First-principles data

monoclinic HfO2 in P21/c, Ba on Hf's site next to interstitial H, net spin 0 μB at charge +1 and 1 μB at charge 0 | HSE06 + one-dimensional multiphonon theory (remark: one charge is never the lowest (negative U); the host also self-traps holes; from an extrapolated curve; such values missed their lab check badly, and real capture can be far faster) | direct non-radiative multiphonon capture cross-section for holes at room temperature, defect initially in charge state 0 3.4e-18 cm² | direct non-radiative multiphonon capture cross-section for holes at 150 K, defect initially in charge state 0 1.9e-19 cm² | direct non-radiative multiphonon capture cross-section for holes at 450 K, defect initially in charge state 0 1.4e-17 cm² | C_p (300 K, direct multiphonon capture, defect charge q = 0 before capture) 2.3e-11 cm³/s | E_a(σ_p) near 300 K, q = 0 before capture 0.10 eV
4H-SiC in P63mc, F on C's site next to a vacancy of C, on the hexagonal site of C and the quasi-cubic site of C, net spin 1 μB at charge +2 and 0 μB at charge +1, in a metastable form at charge +2 | HISS + one-dimensional multiphonon theory with HSE06 coupling (remark: it has rearranged away from the named sites; from an extrapolated curve; such values missed their lab check badly, and real capture can be far faster) | direct non-radiative multiphonon capture cross-section for holes at room temperature, defect initially in charge state +1 2.5e-17 cm²
rutile titanium dioxide, point defect v_{Ti}, spin magnetic moments of 2 and 1 μB in charge states 0 and -1, respectively | HSE06 + one-dimensional multiphonon theory (remark: one charge is never the lowest (negative U); one vibration describes it poorly; depends on the cell's size; from an extrapolated curve; other routes probably dominate; such values missed their lab check badly, and real capture can be far faster) | σ_n(T = 300 K) for direct multiphonon capture of an electron at a defect of charge 0 2.2e-18 cm² | σ_n(T = 150 K) for direct multiphonon capture of an electron at a defect of charge 0 1.7e-18 cm² | σ_n(T = 450 K) for direct multiphonon capture of an electron at a defect of charge 0 2.4e-18 cm² | direct multiphonon electron capture coefficient at room temperature for the defect in charge state 0 2.8e-11 cm³/s | apparent activation energy for thermally activated electron capture, from σ_n(T) near 300 K, capture at charge 0 0.01 eV
monoclinic zirconia, point defect C_{i}, spin magnetic moments of 1 and 0 μB in charge states -3 and -4, respectively, metastable in charge state -3 | r2SCAN + one-dimensional multiphonon theory with HSE06 coupling (remark: one charge is never the lowest (negative U); the same atoms are lower as another defect; the host also self-traps holes; other routes probably dominate; such values missed their lab check badly, and real capture can be far faster) | direct non-radiative multiphonon capture cross-section for holes at room temperature, defect initially in charge state -4 9.5e-22 cm²